| Crystal | Case | Functional | Remark | Zero-point correction to the activation energy of diffusion [eV] |
|---|---|---|---|---|
| one chlorine atom introduced into the amorphous Ti42Si8N50 structure | mean over cells | DFT-r2SCAN | not checked against measurements; a most stable site has a host atom moved to another place, and a lower one may have been missed; the glass itself settled at a site, which makes this unsure; a site's energy may be too low, if the glass itself settled; the glass itself settled at a saddle, which makes this unsure; a learned potential made the glass | 0.00 |
| one fluorine atom introduced into the amorphous TiSi structure | mean over cells | DFT-r2SCAN | not checked against measurements; a site's energy may be too low, if the glass itself settled; a most stable site has a host atom moved to another place, and a lower one may have been missed; a saddle's energy may be too low, if the glass itself settled; a learned potential made the glass | -0.03 |
| an extra F atom in amorphous Ti35Al15N50 | mean over cells | DFT-r2SCAN | not checked against measurements; the glass itself settled at a saddle, which makes this unsure; a most stable site has a host atom moved to another place, and a lower one may have been missed; a learned potential made the glass | -0.01 |